Calculated properties

DFT-r2SCAN gives the (101) surface of Zr2Ir2Zn [Immm] a work function of 3.47 eV.